Calculated properties

[r2SCAN+rVV10] Ba11InSb2As7 in Iba2: density = 5.43 g/cm³, formation energy with respect to competing phases = -3 meV/atom, energy of cohesion = 3.90 eV per atom
[r2SCAN+U] CuPdPt2O4 in P2/m: density = 10.55 g/cm³, formation energy with respect to competing phases = 21 meV/atom, DOS at the Fermi level = 0.22 per eV per atom
[DFT-r2SCAN] Pb3Lu2O6 in R-3c: density = 9.71 g/cm³, formation energy with respect to competing phases = 182 meV/atom, energy of cohesion = 5.36 eV per atom
[r2SCAN+rVV10] In4ON3 in I-42m: density = 6.78 g/cm³, formation energy with respect to competing phases = 109 meV/atom, energy of cohesion = 3.88 eV per atom, DOS at the Fermi level = 0.14 per eV per atom
[DFT-r2SCAN] Bi4In6Ga6O21 in Cm: density = 7.46 g/cm³, energy of cohesion = 4.36 eV per atom, DOS at the Fermi level = 0.049 per eV per atom
[DFT-r2SCAN] IrAl5As4Te2 in P42/mmc: density = 5.02 g/cm³, formation energy with respect to competing phases = 224 meV/atom, energy of cohesion = 3.84 eV per atom
[r2SCAN+D4] Bi2S3 in P-3m1: density = 6.40 g/cm³ [observed: Bi2S3 (bismuthinite, Pnma): density = 6.8 g/cm³ (specific gravity of mineral)]
[r2SCAN+rVV10] BaTiTeO6 in Pmc21: density = 5.83 g/cm³, formation energy with respect to competing phases = 59 meV/atom, energy of cohesion = 5.41 eV per atom
[DFT-r2SCAN] TlCaTiNbO6 in R3: density = 6.29 g/cm³, energy of cohesion = 6.02 eV per atom
[r2SCAN+U] SrMgMnO3 in Imm2: density = 4.68 g/cm³
[DFT-r2SCAN] V2S5 in Fdd2: density = 2.10 g/cm³, formation energy with respect to competing phases = 275 meV/atom, energy of cohesion = 4.08 eV per atom [observed: V2S5 (phase not stated): density = 3 g/cm³ (specific gravity)]
[r2SCAN+rVV10] Sn13Te10S3 in R3: density = 6.11 g/cm³, formation energy with respect to competing phases = 40 meV/atom, energy of cohesion = 3.35 eV per atom